1. Cd₂Zn (Fm-3m): r2SCAN volume 21.5 Å³/atom